[DFT (PBEsol)] AgTlSn2Cl6 (space group P1), neutral Sn-site vacancy (6-fold site), simulation box of 30 atoms: average nearest-neighbor outward relaxation at the defect site = -0.011 Å, max. displacement of host atoms = 1.573 Å
[DFT (r2SCAN)] LaAg2Al2 (space group P4/nmm), neutral Ag vacancy (5-fold site), 40-atom cell: average nearest-neighbor outward relaxation at the defect site = -0.563 Å, max. displacement of host atoms = 2.151 Å
[DFT (r2SCAN)] La2Pd5Si2 (space group P4/mmm), neutral Pd on the La site (12-fold site), simulation box of 36 atoms: average nearest-neighbor outward relaxation at the defect site = -0.110 Å, max. displacement of host atoms = 0.132 Å
[DFT (r2SCAN)] Sc2ZrCo3 (space group P-3m1), neutral Co-on-Zr antisite, 36-atom cell: average nearest-neighbor outward relaxation at the defect site = -0.124 Å, max. displacement of host atoms = 0.158 Å
[DFT (r2SCAN)] Sc3Te4 (space group Cmmm), neutral Sc-site vacancy (site 2 of 2), simulation box of 28 atoms: average nearest-neighbor outward relaxation at the defect site = 0.016 Å, max. displacement of host atoms = 0.073 Å
[DFT (r2SCAN)] Sr2NiSi3 (space group Pmm2), neutral Si-site vacancy (next to 2 Ni and 1 Si), simulation box of 24 atoms: average nearest-neighbor outward relaxation at the defect site = 0.159 Å, max. displacement of host atoms = 0.238 Å
[DFT (r2SCAN)] Ti4SiN2 (space group Cmcm), neutral Ti-on-Si antisite, 42-atom cell: average nearest-neighbor outward relaxation at the defect site = 0.029 Å, max. displacement of host atoms = 0.094 Å
[DFT (r2SCAN)] La2Rh4AgSb3 (space group P-4m2), neutral La on the Rh site (site 2 of 3), simulation box of 30 atoms: average nearest-neighbor outward relaxation at the defect site = 0.344 Å, max. displacement of host atoms = 0.383 Å